Calculated properties

When dissociative electron attachment to gas-phase AsH<sub>2</sub>Cl yielding H⁻ and AsHCl is calculated with PBE0-D3(BJ)//ωB97X-D3(BJ) (remark: not checked against measurements), the 0 K thermochemical threshold energy is 2.26 eV.

We ran DFT-r2SCAN on an In atom (bonded to 5 O; 3.84 Å from the defect) at an O vacancy holding one H (charge +1; as H on metal; the missing O was bonded to 4 In; nearest metals In at 2.0 Å, In at 2.1 Å, In at 2.4 Å, In at 2.4 Å and In at 3.7 Å) in amorphous In<sub>2</sub>O<sub>3</sub> (remark: not checked against measurements; a learned potential made the glass; without the cell's charged background, about 0.2 eV higher per unit of positive charge; with the core hole its sign may differ) and found that its initial-state ΔBE(In 1s) vs. the In mean in the defect-free film is 0.06 eV and its In 1s binding energy shift in the initial-state approximation, relative to the same atom without the defect is 0.13 eV.

We ran DFT-HSE06 on S-substitutional Pt in freestanding ML 2H-MoS<sub>2</sub> (remark: such values missed their lab check) and found that its (0/+1) charge transition level above the VBM is -0.25 eV, its (0/+1) charge transition level below the CBM is 2.48 eV, its absolute (+1/0) transition level (vacuum level = 0) is -6.63 eV, its (−1/0) charge transition level above the VBM is 2.23 eV, its (−1/0) charge transition level below the CBM is -0.01 eV and its absolute (0/-1) transition level (vacuum level = 0) is -4.15 eV.

When Al-doped, O-deficient Pca2_1 Hf<sub>0.5</sub>Zr<sub>0.5</sub>O<sub>2</sub> with Al on 6.25% of cation sites and O vacancies on 1.56% (charge-compensating) plus 1.56% (uncompensated) of the O sites (stress-free, one quasi-random Hf15Zr15Al2O62 cell) is calculated with r2SCAN+rVV10, the mean Al charge state from Bader partitioning, positive for electron loss is 2.59 e, the mean Hf charge state from Bader partitioning, positive for electron loss is 2.69 e, the mean Zr charge state from Bader partitioning, positive for electron loss is 2.64 e and the mean O charge state from Bader partitioning, positive for electron loss is -1.37 e.

We ran RPBE//r2SCAN+rVV10 on the reaction H(g) + Cl* → HCl(g) (abstraction by a radical) at a surface Si atom on strained Si(001)-2x1:Cl (+3.0% in-plane, negative for compression) (2.51 nm² cell) (remark: r2SCAN+rVV10 missed its lab check on barriers) and found that its E<sub>a</sub> from the adsorbed state is 0.17 eV, its E<sub>TS</sub> − E(separated reactants) is 0.25 eV, its E<sub>a</sub>,rev (from adsorbed products) is 0.90 eV and its effective energy barrier including the desorption step (largest climb from any state to any later state) is 0.25 eV.

When an O atom (bonded to 2 Hf at 2.02 to 2.07 Å and 1 Mo at 2.02 Å; 2.1 Å into the monoclinic HfO2(010) from the electrode's outer plane) in a stack of monoclinic HfO2(010) between Mo(110) electrodes is calculated with LAK ΔSCF on r2SCAN geometries (remark: atoms' shifts narrowly missed their lab check; one small model of the interface; the shift's zero is unsure by a few tenths of an eV), the core-level shift (CLS) of O 1s from its mean binding energy in (010)-oriented monoclinic HfO<sub>2</sub> between 3 and 5.5 Å from the metal is -0.99 eV.

We ran PBEsol ΔSCF on r2SCAN+rVV10 geometries on a Si atom (in C4H12NSi; bonded to 2 C and N, and to O of the surface) of the adsorbed product of the step SiMe2(NMe2)2 → SiMe2(NMe2)* + NMe2* on Al<sub>2</sub>O<sub>3</sub>(0001) (α phase, clean surface) (coverage 0.73 per nm²) (remark: its lab check passed, but had no case like this; the product may have lower forms) and found that its Si 2p3/2 core ionization energy (relative to the vacuum level of the surface with no adsorbate, calibrated using one experimental peak) is 106.58 eV.

When a-Ru<sub>2</sub>Al<sub>3</sub> (melt-quenched) is calculated with DFT-PBEsol (remark: a learned potential made the glass), the total DOS per atom at the Fermi energy is 0.45 states/(eV atom) and the energy above the I4/mmm crystal is 0.280 eV/atom.